Calculated properties

At the DFT (r2SCAN) level, an N vacancy near the interface of Al2O3 on GaN(0001) (1.5 Å into the GaN from interface 1, the Ga face, (0001), of GaN against Al2O3) (remark: one site in one model; a metastable level in HSE06; the defect moves or rebonds away from this site; includes a wider rearrangement of the stack; a lower state of another sort isn't counted; the same calculation in HSE06 missed its lab check) shows a transition level above valence band of GaN (+3/+2) of 1.34 eV.

According to HISS, Ga vacancy point defect near the junction of GaN(0001) and Al₀.₂₅Ga₀.₇₅N lattice-coherent with it in the plane (3.6 Å deep in GaN from interface 1, the Ga-polar (0001) face of GaN in contact with Al₀.₂₅Ga₀.₇₅N, 4-fold N coordinated) (remark: one site in one model; the defect moves or rebonds away from this site; the same calculation in HSE06 missed its lab check) has a transition level above valence band of GaN (+3/0) of 1.07 eV.

According to hybrid DFT (HSE06), interstitial H in the near-interface region of the Al₂SiO₅/GaN(0001) system (Ga-face (0001) GaN/amorphous Al₂SiO₅ interface 1, 5.0 Å on the a-Al₂SiO₅ side, bonded to 1 O in charge state +1, to 1 Si in charge state -1) (remark: one site in one model; one charge is only metastable; the H stays a proton, with its electrons on the stack's own atoms; this method missed its lab check) has a transition level above valence band of GaN (+1/0) of 5.37 eV, a transition level below conduction band of GaN (+1/0) of -2.16 eV, a transition level above valence band of amorphous Al2SiO5 (+1/0) of 6.23 eV and a transition level below conduction band of amorphous Al2SiO5 (+1/0) of -0.52 eV.

At the DFT (r2SCAN) level, a Ga dangling bond (backed by three N) with added NH2 near the interface of SiO2 on the polar faces of GaN (0.6 Å into the GaN from interface 1, the Ga face, (0001), of GaN against SiO2) (remark: one site in one model; one charge is only metastable; a lower structure may be missing; the passivant also bonds to other atoms; its depth differs with its charge; the same calculation in HSE06 missed its lab check) shows a transition level above valence band of GaN (+1/0) of -0.24 eV.

At the TASK level, a Ga-site vacancy close to the HfO₂/GaN(0001) interface (GaN side of interface 2, the N-face (0001̄) of GaN facing HfO₂, 1.6 Å in, 4 N neighbours) (remark: one site in one model; the defect moves or rebonds away from this site; includes a wider rearrangement of the stack; not converged with the cell's size; the same calculation in HSE06 missed its lab check) shows a transition level above valence band of GaN (+4/+2) of 0.26 eV.

According to HISS, a Ga vacancy near the interface of pseudomorphic Al0.5Ga0.5N on GaN(0001) (3.5 Å into the Al0.5Ga0.5N from interface 2, the N face, (000-1), of GaN against Al0.5Ga0.5N, at a site bonded to 4 N) (remark: one site in one model; the defect moves or rebonds away from this site; the same calculation in HSE06 missed its lab check) has a transition level above valence band of GaN (+4/+3) of 0.30 eV and a transition level above valence band of GaN (+3/0) of 0.78 eV.